Computed values

With revPBE, we obtain for the (100) face of PdNiSi2 (No. 31) (slab thickness = 6.8 Å) a WF of 4.39 eV.
Calculations on Li4SbVO6 (No. 5) with PBE yield a cell parameter a of 5.271 Å, a b lattice parameter of 8.987 Å and a length of lattice vector c of 5.208 Å.